First-principles data

[r²SCAN] TaP (tantalum monophosphide) (#109), freestanding 1.14-nm-thick (001)-oriented thin film, asymmetric slab of 8 atomic layers, ordered N adlayer (9 atoms/nm²) on the Ta-terminated top surface, T = 300 K, transport along the higher-conductance in-plane <100> direction, projected onto atomic spheres: share of the ballistic conductance (on the adsorbed N) = 9.7 %, share of the ballistic conductance (layer 1 from the top, Ta) = 12.8 %, share of the ballistic conductance (layer 2 from the top, P) = 5.5 %, share of the ballistic conductance (layer 3 from the top, Ta) = 22.6 %, share of the ballistic conductance (layer 4 from the top, P) = 3.2 %, share of the ballistic conductance (layer 5 from the top, Ta) = 17.4 %
[PBEsol on r2SCAN geometries] Ti5Si3 (pentatitanium trisilicide) (#193), vacancy-mediated magnesium diffusion, substituting for Ti, as a complex with a vacant Ti site (remark: not checked against measurements; a structure wasn't relaxed in its final electronic state; activation energies built on it missed their lab check): migration barrier (along [001]) = 2.84 eV, upper bound on the migration barrier (in all three dimensions) = 3.32 eV, top of the highest hop in which the guest moves (above the lowest guest-vacancy pair) = 1.56 eV
[PBEsol on HSE06 geometries] monoclinic gallium sesquioxide, defect pair of silicon incorporated on the gallium sublattice and calcium incorporated on the gallium sublattice, charge +1, spin 1/2, on the Ga site with 4 O at a mean 1.84 Å and the Ga site with 6 O at a mean 2.00 Å, about C1 symmetry, nucleus: Ga with 6 O at 1.93 to 2.06 Å, 2.06 Å from the atom with the most spin: quadrupole coupling eQVzz/h of ⁶⁹Ga = 10.5 MHz, net spin on the atom (in its Voronoi cell) = -0.004 electrons
[G0W0@ωB97X-D3(BJ)//ωB97X-D3(BJ)] gaseous SnHCl2, name: dichlorohydridotin (remark: not checked against measurements): binding energy of occupied level 13 (counted from the highest, with levels of like energy grouped) = 25.2 eV
[r²SCAN] wurtzite aluminium nitride (#186), defect pair of yttrium incorporated on the aluminum sublattice and gallium incorporated on the aluminum sublattice, in the q = 0 charge state: Bader charge of N (one atom 1.3 Å from the defect's centre) = -2.10 e, Bader charge of N (one atom 2.2 Å from the defect's centre) = -2.29 e, Bader charge of N (mean over 2 atoms 2.5 Å from the defect's centre) = -2.21 e, Bader charge of N (mean over 2 atoms 3.3 Å from the defect's centre) = -2.29 e, Bader charge of N (one atom 3.4 Å from the defect's centre) = -2.22 e, Bader charge of Al (mean over 2 atoms 3.9 Å from the defect's centre) = 2.42 e
[r²SCAN] 4H-carborundum, defect pair of magnesium incorporated on the silicon sublattice and germanium incorporated on the silicon sublattice, Si(h) and Si(k) sites, total magnetization 2 μ_B (q = 0) and 1 μ_B (q = -1) (remark: the pair isn't bound at some charges; such values missed their lab check): emission width at 0 K (electron capture at charge 0) = 0.30 eV
[ωB97M-V//ωB97X-D3(BJ)] gas-phase dissociative electron attachment e⁻ + SePhCl → SePh⁻ + Cl (remark: not checked against measurements): thermochemical threshold energy at 0 K = 0.31 eV
[rev-vdW-DF2] bare Ir(111) substrate, ordered monolayer of the thiol C12H23F3S (R-SH → RS* + ½ H2, R = 12,12,12-trifluorododecyl) (remark: not checked against measurements; a thicker slab probably binds a little more strongly; a small difference, which magnifies errors): reaction energy per added molecule (on going from 3.14 to 3.93 per nm², negative if favourable) = -2.8 eV, reaction energy per added molecule (on going from 3.93 to 4.49 per nm², negative if favourable) = -1.9 eV
[r2SCAN with half a core hole] non-crystalline In–Ga–Zn oxide with [In]:[Ga]:[Zn] = 3:1:2, O atom (neighbours Zn at 1.95 Å (which has 4 O), Zn at 2.07 Å (4 O), In at 2.18 Å (5 O), In at 2.22 Å (5 O)), melt-quench model no. 6, without defects, 1 eV smearing, energy calibration from the experimental ZnO peak position (remark: not checked against measurements; a learned potential made the glass): peak cross-section of the O K-edge absorption (1st of 4 peaks) = 0.80 Mb, peak cross-section of the O K-edge absorption (2nd of 4 peaks) = 1.02 Mb, peak cross-section of the O K-edge absorption (3rd of 4 peaks) = 0.98 Mb, peak cross-section of the O K-edge absorption (4th of 4 peaks) = 0.48 Mb
[LAK with a full core hole on r2SCAN geometries] amorphous gallium zinc oxide with an atomic Ga:Zn ratio of 1:1, O atom (neighbours Ga at 1.82 Å (which has 4 O), Ga at 1.90 Å (3 O), Zn at 1.96 Å (4 O); 3.5 Å from the defect) at an O vacancy (charge 0; the missing O was bonded to 3 Ga; nearest metals Ga at 1.5 Å, Ga at 1.9 Å, Ga at 2.1 Å, Zn at 3.2 Å and Zn at 3.6 Å), broadened by 1 eV, energy scale aligned to the experimental peak of ZnO (remark: not checked against measurements; a learned potential made the glass; includes a lasting rearrangement of the glass): peak cross-section of the O K-edge absorption (the only peak) = 1.17 Mb
[HSE06-D3(BJ)//r2SCAN+rVV10] five-coordinate site of α-AlF3(01-12), ligand transfer F* + HI → I* + HF, which hands I to a top Al atom (originally bonded to 5 F), lateral cell area of 1.92 nm² (remark: not checked against measurements): adsorption energy before reaction (negative if bound) = -0.82 eV, reaction energy (from the separated reactants to the separated products) = 0.36 eV
[HISS] m-hafnium(IV) oxide, defect pair of tantalum incorporated on the hafnium sublattice and tin incorporated on the hafnium sublattice, spin-polarized, total moment 1 μB at charge state 0 and 0 μB at charge state -1 (remark: one charge is never the lowest (negative U); the host also self-traps holes; such values missed their lab check): vertical emission energy if radiative (hole capture at charge -1) = 3.49 eV, vertical photoionization energy (hole release from charge 0) = 5.89 eV
[r2SCAN+rVV10 on rescaled rev-vdW-DF2 geometries] Sc substituting for one Ta atom at a depth of 1.2 Å in Si-terminated TaSi2(10-12) (remark: the same calculation in rev-vdW-DF2 missed its lab check on pure metals): substitution energy (Sc taken from solid Sc, Ta returned to solid Ta) = -0.39 eV, segregation energy (from the like site 4.2 Å deep, negative if this site is favored) = -0.96 eV
[HSE06 ΔSCF on r2SCAN+rVV10 geometries] hydroxylated wurtzite ZnO(10-10), with 3.0 terminal OH, 3.0 bridging OH and 3.0 H2O per nm², Si atom (in C4H13N2Si; bonded to H and 2 N, and to O of the surface) of the adsorbed product of the step O-H* + SiH(NMe2)3 → O-SiH(NMe2)2* + HNMe2, coverage 0.75 per nm² (remark: not checked against measurements; the product may have lower forms): core-level Si 2p3/2 binding-energy shift (relative to Si bonded to H and 3 N in gaseous SiH(NMe2)3) = -0.39 eV
[r2SCAN-D4//ωB97X-D3(BJ)] product complex of the gas-phase silylation Sc(N(CH3)2)3 + Si2H6 → Sc(N(CH3)2)2(SiH3) + SiH3N(CH3)2, 2S+1 = 1 (remark: not checked against measurements): enthalpy at 298 K relative to the separated reactants = -70.7 kJ/mol
[HSE06 on r2SCAN geometries] amorphous Ga-Zn oxide (Ga:Zn = 1:2), O atom (bonded to 1 Ga and 3 Zn; 3.31 Å from the defect) at an O vacancy (charge 0; the missing O was bonded to 4 Zn; nearest metals Zn at 1.5 Å, Zn at 1.6 Å, Zn at 1.9 Å, Zn at 2.2 Å and Zn at 3.1 Å) (remark: such values missed their lab check; a learned potential made the glass): quadrupole coupling C_Q of ¹⁷O = 2.37 MHz
[rev-vdW-DF2//r2SCAN+rVV10] F-terminated m-HfO2(-111) (18.3 F nm⁻²), reaction Hf* + 4 F* + PMe3(g) → Hf vacancy + HfF4(PMe3)(g) at a top Hf atom (originally bonded to 6 F; already out on the surface, 6.3 Å from its lattice site), with surface reconstruction, 1.31 nm² surface cell (remark: not checked against measurements; the surface has many rebuilt forms, and lower ones may exist; the surface is metastable, as it has a lower form): overall reaction energy per atom removed = 1.17 eV
[transition-state theory on r2SCAN+rVV10] amorphous phase of GeS2, one H2O molecule, at one cell's bottleneck, in a ring of 9 Ge and 9 S atoms, centred 2.72 Å from the nearest atom of the undisturbed glass, closest contact H to S 2.31 Å (remark: not checked against measurements; a learned potential made the glass; may hold only below about 10^3 Pa; a lower path may be missing; uncertain by an order of magnitude or more; a real film may be far more permeable): log10 of the permeability in mol/(m s Pa) (that cell's, dilute gas, 25 °C) = -12.7
[r2SCAN+rVV10//rev-vdW-DF2] CH2C(O)CHCCH on Al-terminated NiAl(100) (remark: the same calculation in rev-vdW-DF2 missed its lab check): formation energy (against CH4(g), H2O(g) and H2(g)) = 3.81 eV
[HSE] m-zirconium(IV) oxide, defect pair of nitrogen incorporated on the oxygen sublattice and germanium incorporated on the zirconium sublattice, charge 0, spin 1/2, on the O site with 3 Zr at a mean 2.09 Å, about C1 symmetry, nucleus: Zr with 6 O at 2.05 to 2.31 Å and 1 N at 2.25 Å, 2.25 Å from the atom with the most spin (remark: this charge is never the stable one; the isotropic part lacks core polarization): axial ⁹¹Zr hyperfine coupling b (A∥ = a + 2b) = 0.74 MHz
[optB88-vdW//rev-vdW-DF2] AlFI(ads) → AlI(ads) + F(ads) on Al-terminated D023-ZrAl3(110) (remark: the same calculation in rev-vdW-DF2 missed its lab check): activation barrier from the adsorbed reactant = 0.50 eV
[r2SCAN+rVV10] β-Si3N4(0001) with NH2 and NH coverages of 6.0 and 6.0 nm⁻², band of the bend of NH bonded to two Si (the higher in wavenumber of 2 such; 3 modes per cell) at the reacting site before the step N-H* + HfBr4 → N-HfBr3* + HBr, lateral cell size 1.5 nm² (remark: such values missed their lab check in r2SCAN+rVV10): harmonic wavenumber of the band's lowest mode = 1209 cm-1, harmonic wavenumber of the band's highest mode = 1230 cm-1, harmonic wavenumber (as seen by a field normal to the surface) = 1228 cm-1, harmonic wavenumber (as seen by a field parallel to the surface) = 1216 cm-1
[r²SCAN] amorphous indium zinc oxide with an atomic In:Zn ratio of 1:2, O atom (bonded to 1 In and 3 Zn; 2.90 Å from the defect) at an O vacancy with one H 4.2 Å away (charge -1; as H on metal; the missing O was bonded to 2 In and 2 Zn; the metals nearest to the vacant site are In at 1.6 Å, Zn at 2.0 Å, Zn at 2.5 Å, In at 3.1 Å and Zn at 3.3 Å) (remark: not checked against measurements; a learned potential made the glass; it may ionize in a larger cell; metals trap two of the electrons, and in HSE06 such forms are almost never as stable as charge +1; without the cell's charged background, about 0.2 eV higher per unit of positive charge; with the core hole its sign may differ): initial-state O 1s binding-energy shift (relative to its element's mean in the defect-free film) = -0.39 eV, initial-state O 1s binding-energy shift (relative to the same atom without the defect) = -0.04 eV
[r2SCAN + T-matrix] BN (F-43m), H on N's site, neutral, H relaxed off the site (remark: not checked against measurements): lowest resonant phonon-scattering frequency (sharp or broad, from the scattering phase shifts) = 10 THz
[PBEsol + Landauer transport] bcc/hcp V(110)/Ru(0001) heterointerface, layers bottom-up, max. strain 2.5%, close-packed directions parallel (remark: the same calculation in r2SCAN missed its lab check; an idealized interface; its magnetic state is unsure): specific resistance = 0.561 fΩ m², mean electron reflection probability (incident from the lower V) = 56.9 %, mean electron reflection probability (incident from the upper Ru) = 45.5 %, Landauer conductance per area = 0.9132 ×10¹⁵ S/m²
[r²SCAN] bromellite (beryllium monoxide), defect pair of an oxygen monovacancy and boron incorporated on the beryllium sublattice, charge +1, atom: Be with 3 O at 1.61 to 1.63 Å, 1.7 Å from the defect: Bader charge of Be (ground state) = 1.68 e, change in the Bader charge of Be (from the perfect crystal) = -0.04 e
[r²SCAN] amorphous InGaZnO4 (cooled at 270 K/ps), O atom (bonded to 2 In and 2 Ga; to 2 In, 1 Ga and 1 Zn without the defect; 3.94 Å from the defect) at an O vacancy with one H 3.0 Å away (charge -1; as H on metal; the missing O was bonded to 1 In, 1 Ga and 1 Zn; the metals nearest to the vacant site are Zn at 1.6 Å, In at 2.0 Å, Ga at 2.5 Å, Zn at 3.1 Å and Zn at 3.5 Å) (remark: such values missed their lab check; a learned potential made the glass; it may ionize in a larger cell; metals trap two of the electrons, and in HSE06 such forms are almost never as stable as charge +1; includes a lasting rearrangement of the glass): quadrupole coupling C_Q of ¹⁷O = 1.30 MHz, field-gradient asymmetry η = 0.88
[HISS] substitutional N on an O site near the amorphous Al2O3/amorphous InGaZnO4 interface, a-InGaZnO4 side, 0.6 Å from interface 2, local coordination 1 Al + 1 Ga + 1 In (remark: one site in one model; includes a wider rearrangement of the stack; not converged with the cell's size; an unsure charge correction; its depth differs with its charge; the same calculation in HSE06 missed its lab check): effective correlation energy U (charge +4) = 0.63 eV, effective correlation energy U (charge +3) = -0.77 eV
[HSE] three-N-backbonded Ga dangling bond plus NH2 near the interface between SiO2 and the polar faces of GaN, depth 0.6 Å in the GaN, Ga-polar (0001) face against SiO2, interface 1 (remark: one site in one model; the passivant also bonds to other atoms; its depth differs with its charge; this method missed its lab check): isotropic N-14 hyperfine coupling of the atom with the most spin (charge state +1) = 29.7 MHz
[PBEsol + Landauer transport] Ti solute at the Σ9 (221)[1-10] STGB in bcc Mo, taking the place of molybdenum atoms, 1.12 solute atoms per square nanometre (remark: the same calculation in r2SCAN missed its lab check on pure metals' clean boundaries; may not be converged): specific resistance added to the clean boundary's = -0.064 fΩ m², specific resistance = 0.782 fΩ m², mean electron reflection probability = 49.2 %, Landauer conductance per area = 0.6290 ×10¹⁵ S/m²
[r2SCAN+rVV10] Ru(10-10) with 1.1 O per nm² on its terrace, etch step *RuO3 + *O → RuO4(g) (the Ru is an adatom, and takes O from the terrace), 0.92 nm² cell (remark: not checked against measurements; r2SCAN+rVV10's magnetism here may be an artefact): reaction energy (to the separated products) = 7.84 eV
[GGA-PBEsol] Ni2Si (dinickel silicide) (#62), nickel atoms randomly occupying silicon lattice sites, defect site fraction 6.2/100 overall, 19% on Si sites, spin-polarized with FM initial guess: density = 7.95 g/cm³, volume change from the perfect crystal with as many sites (uncertain by 0.5 points or more) = -0.6 %